formula, system, method, remark, "segregation energy at the most stable site, relative to a substitutional site in bulk NiAl (negative = favorable segregation) [eV]"
Al substituting for Ni at the Σ5 (310)[001] symmetric tilt grain boundary in NiAl with the CsCl structure, 0.78 nm² per antisite atom, RPBE, not checked against measurements, -0.88